Formula & Space group & System & Method & Remark & Result & experiment \\
\hline
C₂Mn₅Pt & Immm & - & DFT-HSE06 & - & calculated energy band gap 0.00 eV & - \\
Al₄AsGaP₄(010) surface & Imm2 & slab thickness = 9.7 Å & TPSS & - & EA 4.46 eV & - \\
Be₂Ru(101̄0) surface & P6₃/mmc & slab thickness = 7.5 Å & DFT-HSE06 & - & calculated energy band gap 0.00 eV & bulk Be2Ru (phase not stated): band gap 0 eV (a metal, no gap) \\
Sc3Pd2Zn3 & P-62m & (10-10) surface, 6.0 Å film & MACE-MPA-0 (machine-learned potential) & - & surface energy per unit area 1.31 J/m2 & - \\
As₂In₇P₄Sb & Cm & neutral In vacancy defect (v_In) (site 6 of 7), relative to the pure elements, supercell of 42 atoms & DFT (LDA) & doubtful: it includes the strain energy of another functional's geometry & formation enthalpy 4.12 eV & - \\
Pb₈S₃SeTe₄ & R3̄m & neutral Se on the S site (Se_S), relative to the pure elements, supercell of 32 atoms & DFT (LDA) & doubtful: it includes the strain energy of another functional's geometry & formation enthalpy 0.01 eV & - \\
AlLa₂Pd₃Zn₄ & P4̄m2 & - & DFT-r2SCAN & - & a-axis lattice constant 4.138 Å; c-axis lattice parameter 11.33 Å & - \\
CrAu8 & I4/mmm & Pt substituting for Au (next to 10 Au and 2 Cr), 1 in 24 & r2SCAN+rVV10 & doubtful: it includes the strain energy of another functional's geometry & energy of substitution -0.09 eV & - \\
Al₃Fe₄Ta(110) surface & P4/mmm & slab thickness = 6.2 Å & DFT-r2SCAN & - & work function Φ 4.72 eV & - \\
Nb2SSe3 & P-6m2 & Sb substituting for Nb (site 1 of 3), 1 in 12 & GAM & doubtful: it includes the strain energy of another functional's geometry & energy of substitution 3.08 eV & - \\
BrCaClH₄O₂ & Cm & - & DFT-HSE06 & - & onset of the high-absorption region (α ≥ 10/μm) 6.886 eV; reflectivity R(λ = 589 nm) 5.184 %; index of refraction at 589 nm 1.590; extinction coefficient at 589 nm 0.000; index of refraction at 193 nm 1.943; extinction coefficient at 193 nm 0.017 & - \\
AlB2-type zirconium boride & - & Mg incorporated on the Zr sublattice (Mg_Zr), site fraction 1/8 & PET-OMat-S (machine-learned potential) & - & energy of substitution 2.88 eV & - \\
ordered LaSe₀.₅S₁.₅ & Imm2 & - & G0W0+BSE & doubtful & EB of the lowest-lying direct exciton 0.303 eV; real part of the complex refractive index at 589 nm with excitonic effects 2.528 & - \\
AsCl₂Hg₂ & C2/m & neutral Hg vacancy defect (v_Hg) (next to 1 As and 1 Cl), relative to the pure elements, supercell of 40 atoms & r2SCAN+D3(BJ) & doubtful: it includes the strain energy of another functional's geometry & formation enthalpy 3.52 eV & - \\
Ga4Al4N7P & Cm & neutral P-on-Ga antisite (site 3 of 4), 32-atom cell, from the pure elements & MACE-MPA-0 (machine-learned potential) & - & formation enthalpy 1.75 eV & - \\
ordered Hg₀.₅Zn₀.₅Te(110) surface & I4̄2d & slab thickness = 6.7 Å & DFT-PBEsol & - & calculated energy band gap 1.24 eV & - \\
La₃NOS₂ & C2/m & - & DFT-r2SCAN & doubtful & hole effective mass (harmonic mean over directions) 3.156 m₀ & - \\
ScGaAlInN4 & Pm & Mg substituting for Sc, 1 in 4 & DFT-PBEsol & doubtful: the moment doesn't fit the electron count, so bands are partly filled on this k-mesh & total spin magnetic moment of the cell 0.869 μ_B; maximum local spin moment 0.130 μ_B & - \\
InPd₃ & Pm3̄m & Ta incorporated on the In sublattice (Ta_In), site fraction 1/8 & HISS & - & N(E) within ~0.4 eV of EF 0.327 states/eV per atom & - \\
Hf2PtNiGe2 & Cm & - & PBEsol+DMFT & - & largest persistent d-electron local moment in the paramagnet 0.000 μ_B; largest unscreened (instantaneous) d-shell local moment 1.016 μ_B & - \\
Co4InS8 & F-43m & - & rMS-RPBEl & - & calculated energy band gap 0.00 eV & - \\
RbBC4N4 & I41/a & neutral Rb vacancy, 40-atom cell & r2SCAN+D3(BJ)-ATM & - & total spin magnetic moment of the cell 1 μ_B; maximum local spin moment 0.031 μ_B & - \\
Au₂Ga₂LaZn & P3̄m1 & - & HSEsol & - & calculated energy band gap 0.00 eV & - \\
VF₃ (vanadium trifluoride) & Pm3̄m & neutral H interstitial defect (Hᵢ), 32-site supercell, μ_F at the F-rich limit & r2SCAN+rVV10 & - & formation enthalpy 2.25 eV & - \\
MnFe3PdNi & Pm & - & DFT-PBEsol & doubtful: a reported test of magnetic order or of stability may not show what is said of it & maximum local spin moment 2.483 μ_B & - \\
PdV₄(010) surface & Fmmm & slab thickness = 4.2 Å & DFT-r2SCAN & - & surface energy per unit area 2.37 J/m2 & - \\
AlBTa & C2/c & Cl incorporated on the B sublattice (Cl_B), site fraction 1/10 & DFT-PBEsol & - & N(E) within ~0.4 eV of EF 0.311 states/eV per atom & - \\
Al₅Pt₄Rh & P4/m & neutral N interstitial defect (Nᵢ), supercell size: 30 atoms & SOGGA & - & N(E) within ~0.4 eV of EF 0.295 states/eV per atom & - \\
Al₃As₂P & I4̄m2 & - & DFT-r2SCAN & - & onset of the high-absorption region (α ≥ 10/μm) 3.459 eV; reflectivity R(λ = 589 nm) 26.47 %; index of refraction at 589 nm 3.119; extinction coefficient at 589 nm 0.000; index of refraction at 193 nm 1.469; extinction coefficient at 193 nm 2.885 & - \\
Pb₆S₅Se & Pmmm & Sb incorporated on the S sublattice (Sb_S) (site 3 of 3), site fraction 1/10 & DFT-r2SCAN & - & a-axis lattice constant 4.267 Å; b-axis lattice constant 6.008 Å; c-axis lattice parameter 12.87 Å; ⟨dNN⟩ (dopant site, 6-fold coordination) 3.102 Å; relative change in volume per atom 1.363 % & - \\
Cs₂I₅Tl₃ & C2/m & - & DFT-PBEsol & - & enthalpy of formation -1.11 eV/atom & - \\
Co₂Fe₃Pd & P4/mmm & - & DFT-HSE06 & - & N(E) within ~0.2 eV of EF 0.208 states/eV per atom; spin polarization near the Fermi level -9.43 %; maximum local spin moment 3.433 μ_B & - \\